First-principles data

[LDA] ZnCsAs₃O₆ (R3): mean electron effective mass = 0.95 electron masses
[PBEsol] CdPbSSe (R3m): mean electron effective mass = 0.21 electron masses
[PBE] NbTaO₅ (Pmc2₁), -4.5% [100] uniaxial strain, lateral dimensions fixed: mean electron effective mass = 0.58 electron masses
[PBE] RbH₈AlN₄ (P4/n): mean electron effective mass = 0.42 electron masses
[PBEsol] Zn₂Cd₄S₃Se₃ (P3m1): mean electron effective mass = 0.09 electron masses
[rSCAN] TiZrSn₂O₆ (Amm2): mean electron effective mass = 0.33 electron masses
[optB88-vdW] InGaAl2O6 (R3), +3% uniaxial strain along [11-20], other dimensions held: mean electron effective mass = 0.28 electron masses
[GLLB-SC] Al₂InP₃ (P3m1): mean electron effective mass = 0.37 electron masses